Computed values

fluorite-type CoSi2 in Fm-3m, under biaxial strain of -3% in the (001) plane by DFT (LDA) → lowest optical phonon at the zone centre (negative if imaginary) 320.9 cm⁻¹
RuIr in P-6m2, -3.6% biaxial strain in the (0001) plane by CHGNet 0.3.0 (machine-learned potential) → lowest optical phonon at the zone centre (negative if imaginary) 91.47 cm⁻¹